First-principles data

Q: What does r2SCAN+rVV10 give for a ferroelectric Pca2_1 Hf0.5Zr0.5O2(001) film sandwiched between Mo-terminated MoN(0001) electrodes under short-circuit conditions (8-cation-layer film, cation-ordered, MoN electrodes (NiAs structure) strained to the film's lattice, monodomain, sharp interfaces, polarization referenced to the cubic fluorite phase) (remark: not checked against measurements; the electrode is strained by up to 8.1%)?
A: The P_⊥(mid-film)/P_⊥(bulk) is 115 %.

Q: What does r2SCAN+rVV10 give for a short-circuited Pt(111)/wurtzite Al0.86Sc0.14N(0001)/Pt(111) capacitor (thickness 8 cation planes, cation-ordered alloy (zigzag chains of the less abundant cation), fcc-Pt strained in plane to the ferroelectric, atomically sharp interfaces, monodomain) (remark: not checked against measurements)?
A: The P_⊥(mid-film)/P_⊥(bulk) is 101 %.